| crystal | space group | system | functional | remark | result | expt. |
|---|---|---|---|---|---|---|
| Fe2AsPSe2 | P21 | - | HSE06 | - | energy of formation 0.0 eV/atom | - |
| CuHfSc | I4mm | (110) slab, 6.7-Å-thick slab | HSE06 | doubtful: it includes the strain energy of another functional's geometry | surface energy 1.5 J/m2 | - |
| NiTe | R3m | Se substituting for Te, 1 in 15 | r2SCAN | - | density of states within about 0.4 eV of the Fermi level 0.522 states/eV per atom | - |
| Ag₂MgBa₃ | P4/mmm | - | r²SCAN+SOC | doubtful: it includes the strain energy of another functional's geometry | energy of formation -0.2 eV/atom | - |
| ScTaAu8 | P4/m | - | PBEsol | - | volume 17 Å³/atom | - |
| WSi2C3 | - | (010) film, about 14 Å thick (on the ordered crystal's own axes), with Ge for the outermost C | HISS | - | theoretical band gap 0.0 eV | - |
| zinc silicate | R3̄ | - | r²SCAN+rVV10 | - | energy of formation -2.3 eV/atom | formation enthalpy = -1636.5 kJ/mol (willemite, 298 K) |
| Bi₂CaO₄ | Fdd2 | (010) slab, 6.0-Å-thick slab | HSE06 | doubtful: it includes the strain energy of another functional's geometry | surface energy 0.4 J/m2 | - |
| tantalum nitride | I4₁md | (110) slab, 9.2-Å-thick slab | MS0 | - | electron affinity 2.6 eV | - |
| Ta3Au2 | I4/mmm | (001) surface, 22.8 Å film | LDA | - | density of states within about 0.2 eV of the Fermi level 0.736 states/eV per atom | - |
| C14 CeOs2 | P63/mmc | (10-10) surface, 4.6 Å film | PBEsol | - | work function 3.0 eV | - |
| AgPt | Pmmn | - | r2SCAN | - | density of states within about 0.4 eV of the Fermi level 0.418 states/eV per atom | - |